When the PrPt<sub>2</sub>(110)/LaAsTe(001) interface is calculated with r2SCAN+rVV10, the minimum distance across the interface d<sub>min</sub> is 2.44 Å and the interfacial dipole shift is 0.24 eV.

We ran r2SCAN+rVV10 on the TaNi<sub>3</sub>(010)/ZnTe(110) interface and found that its minimum distance across the interface d<sub>min</sub> is 2.38 Å and its interfacial dipole shift is 0.64 eV.

When P-31c Ti6O(10-10) on R-3c RhF3(01-12) is calculated with r2SCAN+rVV10, the minimum distance across the interface d<sub>min</sub> is 1.89 Å and the interfacial dipole shift is -3.50 eV.

When the Ta<sub>4</sub>N<sub>5</sub>(001)/RuSi(100) interface is calculated with r2SCAN+rVV10, the minimum distance across the interface d<sub>min</sub> is 2.19 Å and the interfacial dipole shift is -1.92 eV.

We ran r2SCAN+rVV10 on the SrAg<sub>5</sub>(11-21)/Si<sub>2</sub>N<sub>2</sub>O(110) interface and found that its minimum distance across the interface d<sub>min</sub> is 2.20 Å and its interfacial dipole shift is -1.33 eV.

We ran r2SCAN+rVV10 on the Pt<sub>3</sub>Te<sub>4</sub>(0001)/InGaAs<sub>2</sub>(112) [zincblende (110)] interface and found that its minimum distance across the interface d<sub>min</sub> is 2.85 Å and its interfacial dipole shift is 0.12 eV.

When P63/mmc C(0001) on Fm-3m PbS(100) is calculated with r2SCAN+rVV10, the minimum distance across the interface d<sub>min</sub> is 3.53 Å and the interfacial dipole shift is -0.04 eV.

When the SrPd<sub>5</sub>(10-10)/BaSrTi<sub>2</sub>O<sub>6</sub>(110) [perovskite (100)] interface is calculated with r2SCAN+rVV10, the minimum distance across the interface d<sub>min</sub> is 2.20 Å and the interfacial dipole shift is -0.94 eV.